formula & symmetry & case & theory & result \\
\hline
hexagonal CaZnOS & P6₃mc & nitrogen-on-sulfur substitution (N(S)) & r2SCAN with HSE06 band edges & PL FWHM (300 K, electron capture, initial charge 0) 0.61 eV \\
triclinic sodium iron oxide Na₄FeO₄ & P-1 & (1-12) surface, terminated by O (out of Na₄O₄), with Na (out of Na₂FeO₂), NaFeO₂ (out of Na₂FeO₂), Na₄O₃ (out of Na₄O₄) and Na₂FeO₂ beneath, from the bulk band edges & r2SCAN+U & E_vac − E_VBM 4.45 eV \\
orthorhombic lanthanum chromium selenide LaCrSe₃ & Pnma & (101) surface, Se-terminated, with La beneath & r2SCAN & μ_loc (topmost Cr atoms) 3.00 μ_B \\
WRu3 & P63/mmc & (10-11) surface, ending in 2 Ru over WRu & r2SCAN & specific surface energy 3.12 J/m² \\